We ran PET-OMAD-S (machine-learned potential) on Cd2SnGePSb3 (P1) and found that its volume is 30.0 Å^3/atom. We ran PET-OMat-S (machine-learned potential) on SrPd$_2$Ge$_2$ (100) (I4/mmm, No. 139) (t$_{film}$ = 6.6 Å) and found that its surface formation energy is 0.76 J/m². When Pd4Au5 (I4/mmm) is calculated with EAM (force field), the single-crystal elastic constant C44 is 53.14 GPa, the ν (Hill average) is 0.405, the speed of sound (longitudinal, polycrystalline) is 3.694 km/s, the transverse wave speed c$_T$ in a polycrystalline solid is 1.474 km/s and the Debye temperature derived from elastic moduli is 197.4 K. We ran TASK on a neutral O monovacancy (site 7 of 8) in MgFe$_2$P$_2$O$_8$ (P1, No. 1) (26-site supercell) and found that its net magnetic moment of the simulation cell (spin only) is 16 μB and its maximum local spin moment is 3.834 μB. We ran rVV10 on Ca$_2$LaN$_2$ (C2/m, No. 12) and found that its theoretical band-gap energy is 0.00 eV. We ran SevenNet-l3i5 (machine-learned potential) on Ca2AsH (P4/nmm) and found that its volume is 20.7 Å^3/atom. We ran r²SCAN on the (010) surface of MgAu3Zn4 (C2/m) (3.6 Å film) and found that its electron work function is 4.17 eV. We ran GGA-PBEsol on FeCo$_5$Ga$_6$ (Immm, No. 71) and found that its min. optical phonon freq. at Γ (imag. as negative) is 117.0 cm⁻¹. When Ti$_5$AuIn$_4$ (101) (P4/mmm, No. 123) (t$_{film}$ = 11.7 Å) is calculated with r²SCAN, the electron work function is 3.71 eV. When Pd$_3$Au (100) (I4/mmm, No. 139) (t$_{film}$ = 7.9 Å) is calculated with HSE06, the electron work function is 5.25 eV. When Pd$_8$GaGe$_2$ (001) (Immm, No. 71) (t$_{film}$ = 5.8 Å) is calculated with MS1, the DOS within ~0.2 eV of E$_F$ is 0.582 states/eV per atom. When Fe substituting for Mo (next to 4 Se and 2 Te) in TaMoSe3Te (Pmm2) (12.5% Fe) is calculated with r2SCAN+rVV10, the spin polarization ratio near the Fermi energy is -5.88 %, the net magnetic moment of the simulation cell (spin only) is 2.152 μB and the maximum local spin moment is 2.443 μB.